Simulation summary

rMS-RPBEl gives the (11$\bar{2}$0) facet of CsNaPH [P3m1, No. 156] (15.2 Å film) (remark: doubtful: it includes the strain energy of another functional's geometry) a surface energy γ of 0.25 J/m2.
MGGAC predicts that a free-standing 2D crystal of ordered Hf$_{0.5}$Zr$_{0.5}$S$_{1.5}$Se$_{0.5}$ [C2/m, No. 12] (3 layers) (remark: doubtful) has an E$_{vac}$ − E$_{CBM}$ of 5.45 eV.
DFT (PBEsol) gives a neutral H interstitial (H$_\text{i}$) in CoNiSi$_4$ [Pmmn, No. 59] (24-atom cell) a near-Fermi-level density of states (DOS, window half-width ≈ 0.4 eV) of 0.158 states/eV per atom.
DFT (r2SCAN) predicts that the (110) surface of Mo2IrCo [P4/mmm] (3.8 Å film) has an average nearest-neighbor distance ⟨d$_{NN}$⟩ of 2.421 Å, a film thickness (nucleus to nucleus) of 1.726 Å and a smallest interatomic separation of 2.370 Å.
TM gives a neutral O vacancy in SrCu3O4 [Pm-3n] (32-atom cell) a near-Fermi-level density of states (DOS, window half-width ≈ 0.4 eV) of 0.408 states/eV per atom.
DFT (PBEsol) gives the (110) surface of V5Sb4 [I4/m] (13.8 Å film) a near-Fermi-level density of states (DOS, window half-width ≈ 0.2 eV) of 0.740 states/eV per atom.
r2SCAN+SOC predicts that O on the N site (ON) (site 1 of 2) in Hf$_4$SiN$_3$ [P6$_3$/mmc, No. 194] (1 in 18) (remark: doubtful: the k-mesh, or the interpolation on it, may be too coarse) has a near-Fermi-level density of states (DOS, window half-width ≈ 0.4 eV) of 0.358 states/eV per atom.
PBEsol+D3(BJ) gives the (110) surface of SrAuAs [I41md] (12.4 Å film) an IP of 3.76 eV.
rVV10 predicts that a neutral Hf vacancy (site 1 of 4) in Hf4ZrS9Te [P3m1] (45-atom cell) has a near-Fermi-level density of states (DOS, window half-width ≈ 0.4 eV) of 0.076 states/eV per atom.
DFT (PBEsol) gives the (10$\bar{1}$0) facet of CoNi$_2$Zn [R$\bar{3}$m, No. 166] (5.8 Å film) a surface energy γ of 2.19 J/m2.
DFT (PBEsol) predicts that the (11$\bar{2}$0) facet of Ti$_4$SiC$_2$S [P$\bar{6}$m2, No. 187] (7.7 Å film) has a workfunction of 3.54 eV.
HSEsol predicts that Ni$_6$Au$_2$Sn$_7$Pb$_5$ [Pm, No. 6] has a near-Fermi-level density of states (DOS, window half-width ≈ 0.4 eV) of 0.345 states/eV per atom.